DFT results

rhombohedral AgCl2Li(11-20) surface [#160], film thickness 6.0 Å
functional: PBEsol
electron affinity χ: 3.57 eV

tetragonal Cl3PSc2 [#123], Pb dopant on a Sc site, substituted fraction x = 1/8
functional: SevenNet-0 (machine-learned potential)
substitution energy E_sub: 4.24 eV

anatase titania, neutral O vacancy defect, 30-site supercell
functional: r²SCAN
remark: doubtful: the moment doesn't fit the electron count, so bands are partly filled on this k-mesh
total magnetic moment per cell: 0.951 μ_B
largest local spin magnetic moment μ_spin: 0.151 μ_B

WSeTe [Cm], neutral Cu interstitial, 24-atom cell, from the pure elements
functional: r2SCAN+rVV10
remark: doubtful: it includes the strain energy of another functional's geometry
formation energy E_f: 1.60 eV

tetragonal ordered Hf0.5Ti0.5N(110) surface [#123], film thickness 4.4 Å
functional: RPBE
DOS within ~0.2 eV of EF: 0.531 states/eV per atom

orthorhombic C3PbSi2(100) surface [#44], film thickness 6.5 Å
functional: PBE+D3
remark: doubtful: it includes the strain energy of another functional's geometry
surface energy: 2.21 J m-2

NaLiAl2O4 [C2/m], neutral Na-on-Li antisite, 32-atom cell
functional: PBEsol
calculated widest band gap in the vicinity of the Fermi level: 5.562 eV
calculated energy gap between occupied and unoccupied states: 5.562 eV

rhombohedral ordered GaTe0.5Se0.5 [#160], atomically thin sheet, 2-layer
functional: r2SCAN+D3(BJ)
avg. NN distance rNN: 2.497 Å
distance between the outermost atomic planes: 13.07 Å
average spacing between adjacent layers: 8.233 Å

rutile vanadium dioxide(100) surface [#136], film thickness 4.5 Å
functional: PBE
electron work function: 5.53 eV
experimental value: VO2 (P21/c): work function = 4.81 eV

Fe2SeTe [Pmmn], (100) surface, 7.8 Å film
functional: vdW-DF-cx
electron work function: 4.40 eV

pyrite-type osmium disulfide [#205], P dopant on a S site, substituted fraction x = 1/32
functional: r²SCAN
unit cell dimension a: 5.644 Å
doped-site bond distance d_avg, averaged over the 4 nearest neighbours: 2.322 Å
volume change per atom: 0.284 %

Pt3Cd [Pm-3m], (111) surface, 6.9 Å film
functional: PBEsol
surface energy: 1.49 J m-2

CdI2-type magnesium iodide, atomically thin sheet, 2-layer
functional: HSE06@PBE
calculated band gap Eg: 4.57 eV

monoclinic Ge3N8SiSn2 [#6]
functional: vdW-DF-C09
volume: 13.6 Å^3/atom

tetragonal Ge4Pt [#125]
functional: PET-MAD-S 1.6 (machine-learned potential)
volume: 17.9 Å^3/atom

trigonal CGe2Si3 [#156]
functional: PBE
volume: 18.0 Å^3/atom